With r2SCAN, we obtain for the (100) surface of Ni2GeSi (P21) (13.7 Å film) a near-Fermi-level density of states (DOS, window half-width ≈ 0.2 eV) of 0.370 states/eV per atom.
Calculations on Au<sub>2</sub>CaCd (Fm-3m) with AM05 yield a near-Fermi-level density of states (DOS, window half-width ≈ 0.2 eV) of 0.373 states/eV per atom and a mean carrier speed at the Fermi energy of 9.595 10⁵ m/s.
With optB88-vdW, we obtain for AlB2-type hafnium diboride a near-Fermi-level density of states (DOS, window half-width ≈ 0.2 eV) of 0.097 states/eV per atom.
Calculations on the (100) surface of ordered Hf<sub>0.5</sub>Ti<sub>0.5</sub>Si (Pmn2<sub>1</sub>) (5.5 Å thin film) with PBE yield a near-Fermi-level density of states (DOS, window half-width ≈ 0.2 eV) of 0.524 states/eV per atom.
With LDA, we obtain for PtSi<sub>2</sub>Ti (Pmc2<sub>1</sub>) a near-Fermi-level density of states (DOS, window half-width ≈ 0.2 eV) of 0.464 states/eV per atom.
With PBE+D3(BJ), we obtain for an isolated sheet of NbS<sub>4</sub>W (Pm) (number of layers: 2) a near-Fermi-level density of states (DOS, window half-width ≈ 0.2 eV) of 0.480 states/eV per atom.
Calculations on α-titanium with RPBE yield a near-Fermi-level density of states (DOS, window half-width ≈ 0.2 eV) of 1.078 states/eV per atom and a mean carrier speed at the Fermi energy of 2.739 10⁵ m/s.
Calculations on HfTaTe4 (P2/m) with r2SCAN+rVV10 yield a near-Fermi-level density of states (DOS, window half-width ≈ 0.2 eV) of 0.458 states/eV per atom.
Calculations on the (111) surface of L12 Au<sub>3</sub>Pt (4.7 Å thin film) with PBEsol (remark: doubtful: the k-mesh, or the interpolation on it, may be too coarse) yield a near-Fermi-level density of states (DOS, window half-width ≈ 0.2 eV) of 0.562 states/eV per atom.
Calculations on the (11-20) surface of Al<sub>3</sub>CuPt (P3m1) (8.5 Å thin film) with PBE yield a near-Fermi-level density of states (DOS, window half-width ≈ 0.2 eV) of 0.293 states/eV per atom.
With PBE, we obtain for the (100) surface of KMnP (P4/nmm) (7.6 Å film) (remark: not the ground state) a near-Fermi-level density of states (DOS, window half-width ≈ 0.2 eV) of 0.664 states/eV per atom, a spin polarization near the Fermi level of -30.93 % and a maximum spin magnetic moment on a single atom of 2.835 μ_B.
With PBEsol, we obtain for the (110) surface of Co<sub>2</sub>GeMn (Fm-3m) (6.0 Å thin film) a near-Fermi-level density of states (DOS, window half-width ≈ 0.2 eV) of 0.885 states/eV per atom, a spin polarization near the Fermi level of 9.66 % and a maximum spin magnetic moment on a single atom of 3.364 μ_B.
With PBE, we obtain for the (100) surface of LaPdGa3 (I-4m2) (6.3 Å film) a near-Fermi-level density of states (DOS, window half-width ≈ 0.2 eV) of 0.585 states/eV per atom.
With PBEsol, we obtain for a (100) film of WMoSi4 (about 9 Å thick ({110} on the underlying tetragonal axes), with Ta for the outermost Mo) a near-Fermi-level density of states (DOS, window half-width ≈ 0.2 eV) of 0.530 states/eV per atom.
Calculations on the (11-20) surface of MgZr (R-3m) (10.6 Å thin film) with LDA yield a near-Fermi-level density of states (DOS, window half-width ≈ 0.2 eV) of 1.004 states/eV per atom.
With r2SCAN+rVV10, we obtain for As (Cmce) a near-Fermi-level density of states (DOS, window half-width ≈ 0.2 eV) of 0.014 states/eV per atom.